Computed values

Formula; Symmetry; Method; Result
Hg₅SnSe₅Te; P3m1, no. 156; OFR2; calculated E_g 0.00 eV
BiK₂F₆; P-3m1, no. 164; SevenNet-0 (machine-learned potential); E_form -2.45 eV/atom